First-principles data

[PET-OMAD-S (machine-learned potential)] BeZnS2 (Pna21), (100) surface, 12.4 Å film: surface energy = 0.55 J/m²
[r2SCAN] HfTi2SiO8 (Cmmm): lattice constant a = 6.362 Å, lattice constant b = 6.480 Å, lattice constant c = 5.946 Å, density = 5.829 g/cm³, mean distance to the nearest neighbour = 1.879 Å, mean distance from Si to its 6 nearest neighbours = 1.815 Å
[PBEsol] NbCo4Ni (F-43m), Hf substituting for Nb, 1 in 4 (remark: doubtful): net spin moment of the cell = 16.95 μB
[MS0] triclinic K2Cu3Ge5O14 (No. 2), substitutional In on the Ge site (site 3 of 3), on 1 of 5 sublattice sites: net spin moment of the cell = 2 μB, largest spin moment on one atom = 0.670 μB
[r²SCAN+rVV10] hexagonal BaMnCO3F2 (No. 176): largest spin moment on one atom = 4.301 μB
[WC] CsAsH2 (Cm), (010) surface, 8.9 Å film: ionization potential = 3.06 eV
[HSEsol] monoclinic Ag2InGaSe2Te2 (No. 5): calculated smallest direct gap = 1.022 eV
[r2SCAN] tetragonal HfNb2Ga2 (No. 127): lattice constant a = 7.065 Å, lattice constant c = 3.487 Å, density = 9.610 g/cm³, mean distance to the nearest neighbour = 2.617 Å, shortest distance between two atoms = 2.483 Å
[r²SCAN+SOC] orthorhombic RhSb (No. 62), (001) face, d_slab = 12.6 Å: work function = 4.68 eV
[vdW-DF-cx] c-Hf3N4, substitutional Pd on the Hf site, with 4.17% palladium (remark: doubtful: the moment doesn't fit the electron count, so bands are partly filled on this k-mesh): net spin moment of the cell = 0.694 μB, largest spin moment on one atom = 0.240 μB
[r2SCAN] tetragonal Ba7Bi3O2 (No. 139), substitutional W on the Bi site (9-fold site), on 1 of 6 sublattice sites: density of states within about 0.4 eV of the Fermi level = 0.330 states/eV per atom
[HSE06] monoclinic Eu2SiS4 (No. 11): calculated widest gap near the Fermi level = 2.149 eV, calculated gap between filled and empty levels = 2.149 eV, largest spin moment on one atom = 6.956 μB